{"compound": "MoBr adsorbed on Si-terminated tetragonal MoSi2(112) precovered with 12.1 O per nm²", "system": "1.24 nm² cell", "method": "optB88-vdW//rev-vdW-DF2", "remark": "the same calculation in rev-vdW-DF2 missed its lab check on clean surfaces; the surface itself rearranges; the layer rearranges into a higher form than its reference, and a lower one may exist; the layer has a lower arrangement that the search missed; may include a further rebuilding of the surface", "formation energy, ΔE_form, using solid Mo, HBr gas and H₂ gas as references [eV]": 0.18, "adsorption energy penalty vs. the clean surface (positive = weaker binding) [eV]": 1.79}
{"compound": "AlMe3 adsorbed on hydroxylated α-Al2O3(1-102), with 4.1 terminal OH and 4.1 bridging OH per nm²", "system": "associative (non-dissociative) adsorption at 0.82 nm⁻²", "method": "r²SCAN+rVV10", "remark": "at best metastable, as a reacted form is lower in r2SCAN+rVV10", "surface deformation energy [eV]": 0.86, "adsorbate strain energy (distortion/interaction analysis) [eV]": 0.73, "interaction energy of adsorbate and substrate frozen in their adsorbed geometries [eV]": -3.46, "non-local dispersion part of the adsorption energy [eV]": -0.39}
{"compound": "TiN", "space_group": "#225", "system": "randomly distributed substitutional Si on Ti sites, 2.9 defects per 100 lattice sites, i.e. 6% of the Ti sublattice", "method": "LDA on PBEsol geometries", "DOS at E_F [states/(eV atom)]": 0.39}
{"compound": "Rh(211) slab with adsorbed atomic Cl", "method": "rev-vdW-DF2", "remark": "this method missed its lab check", "binding energy to the surface (negative if bound) [eV]": -3.88, "ΔE_form (ref. HCl(g) and H₂(g)) [eV]": -1.60}
{"compound": "the aqueous equilibrium [Ni(C6H4O2)(H2O)4] ⇌ [Ni(C6H4O2)(OH)(H2O)3]⁻ + H⁺", "system": "ligand, in any protonation state: catecholate", "method": "ωB97M-V/SMD//B3LYP-D4 with 12 explicit outer waters", "remark": "this method missed its lab check; the method's mean absolute error on like measurements is 1.6 log units", "pKa value at 25 °C": 12.6, "standard Gibbs free energy of reaction at 25 °C [kJ/mol]": 71.7}
{"compound": "amorphous InGaZnO₄ with a low mass density of 5.24 g cm⁻³", "system": "O atom (bonded to 1 In and 2 Ga; 2.86 Å from the defect) at interstitial H (charge -1; as H on metal; nearest metals Zn at 1.6 Å, Zn at 1.7 Å, Ga at 3.0 Å, In at 3.1 Å and Zn at 3.1 Å)", "method": "LAK on r²SCAN geometries", "remark": "such values missed their lab check; a learned potential made the glass; usually not the lowest form at this charge; includes a lasting rearrangement of the glass", "¹⁷O quadrupole coupling C_Q (eQV_zz/h) [MHz]": 5.56}
{"compound": "amorphous Si3N4 with 4.3 NH2 and 4.3 NH per nm²", "system": "dimethylbis(methylcyclopentadienyl)hafnium adsorbed on a full inhibitor layer of acetic acid (bound by AcOH + NH2* → C2H3O2* + NH3; 4.3 per nm²), 1.16 nm² cell", "method": "transition-state theory on HSE06-D3(BJ)//r²SCAN+rVV10", "remark": "not checked against measurements; one patch of a glass that a learned potential made; the slab has a lower form; with estimated vibrations", "activation energy of non-dissociative desorption at 250 °C (Arrhenius) [eV]": 0.87, "base-10 logarithm of the rate constant for desorption of the intact molecule in s⁻¹ at 150 °C": 7.9, "base-10 logarithm of the rate constant for desorption of the intact molecule in s⁻¹ at 250 °C": 10.0, "base-10 logarithm of the rate constant for desorption of the intact molecule in s⁻¹ at 350 °C": 11.3}
{"compound": "wurtzite CoO(0001) with 5.7 bridging OH per nm² (a model of cobalt's native oxide)", "system": "MoO2Cl2 adsorbed, 1.40 nm² cell", "method": "transition-state theory on HSE06-D3(BJ)//r²SCAN+rVV10", "remark": "not checked against measurements; includes a rearrangement of the surface", "activation energy of non-dissociative desorption at 250 °C (Arrhenius) [eV]": 2.98, "base-10 logarithm of the rate constant for desorption of the intact molecule in s⁻¹ at 150 °C": -17.9, "base-10 logarithm of the rate constant for desorption of the intact molecule in s⁻¹ at 250 °C": -11.1, "base-10 logarithm of the rate constant for desorption of the intact molecule in s⁻¹ at 350 °C": -6.5, "base-10 logarithm of the rate constant for desorption of the intact molecule in s⁻¹ at 450 °C": -3.2}
{"compound": "Pt(MeCp)Me3 adsorbed on Si(100)-(2×1), with one H on each dimer atom", "system": "associative (non-dissociative) adsorption at 0.85 nm⁻²", "method": "HSE06-D3//r²SCAN+rVV10", "remark": "not checked against measurements", "ΔE_ads (negative means binding) [eV]": -0.68}
{"compound": "gas-phase dissociative electron attachment e⁻ + P(vinyl)3 → P(vinyl)2⁻ + C2H3", "method": "PBE0-D3(BJ)//ωB97X-D3(BJ)", "remark": "not checked against measurements", "thermodynamic energy threshold E_thr at 0 K [eV]": 1.70}
{"compound": "the gas-phase ion-pair formation e⁻ + SiCl2(OiPr) → SiCl(OiPr)⁺ + Cl⁻ + e⁻", "method": "CCSD(T)//ωB97X-D3(BJ)", "remark": "not checked against measurements", "thermodynamic energy threshold E_thr at 0 K [eV]": 8.04}
{"compound": "SnAu", "space_group": "#194", "system": "1/3[21̄1̄0](011̄1) slip, interplanar spacing 1.30 Å at the slip plane", "method": "RPBE on r²SCAN geometries", "remark": "not checked against measurements", "unstable SFE with both in-plane and out-of-plane relaxation [mJ/m²]": 265}
{"compound": "elementary step Mo(CO)₆* → Mo(CO)₅* + CO* on Mo(110) at an O precoverage of 11.4 nm⁻²", "system": "A = 1.75 nm²", "method": "harmonic transition-state theory on optB88-vdW//rev-vdW-DF2", "remark": "the same calculation in rev-vdW-DF2 missed its lab check on clean surfaces' barriers; the layer rearranges into a higher form than its reference, and a lower one may exist; the layer has a lower arrangement that the search missed; may be too fast, as any rise to the separated fragments isn't counted", "log10 k_f(200 °C) in s⁻¹": 6.9, "log10 k_f(300 °C) in s⁻¹": 7.9, "log10 k_f(400 °C) in s⁻¹": 8.6}
{"compound": "Mo2N (fcc metal with ordered N in half of its octahedral holes)(001) / hcp Ru(0001) junction", "system": "written bottom/top, 6:17 surface unit cells matched, mismatch strain up to 1.8%, each crystal twisted by 4° from the previous one (close-packed rows)", "method": "r2SCAN", "remark": "this method missed its lab check; an idealized interface", "work of adhesion W_ad of the Mo₂N (lower)/Ru (upper) interface [J m⁻²]": 3.58}
{"compound": "clean (110) facet of W", "system": "reaction Mo(NMe2)4 → Mo(NMe2)3* + NMe2* (Mo(NMe2)4 = tetrakis(dimethylamido)molybdenum) at a full inhibitor layer of aniline (bound by aniline → C6H6N* + ½ H2; 2.0 per nm²), 1.48 nm² supercell, gas pressure 10 Pa", "method": "transition-state theory on r²SCAN+rVV10", "remark": "not checked against measurements; a product has no bond to the surface, and might desorb; its electronic state is in doubt; the product can fall back, so it assumes a further step that takes 1 s; with estimated vibrations", "log10 of the net turnover frequency in s⁻¹ at 150 °C, neglecting competing reactions": -17.9, "log10 of the net turnover frequency in s⁻¹ at 250 °C, neglecting competing reactions": -17.8, "log10 of the net turnover frequency in s⁻¹ at 350 °C, neglecting competing reactions": -17.8}
{"compound": "AlIn₃As₄", "space_group": "#215", "system": "Ru incorporated on the Al sublattice (Ru_Al), chemically ordered alloy", "method": "r²SCAN+rVV10", "ruthenium Bader net charge at a total defect charge of +1 [e]": 0.16, "ruthenium Bader net charge at a total defect charge of 0 [e]": 0.14}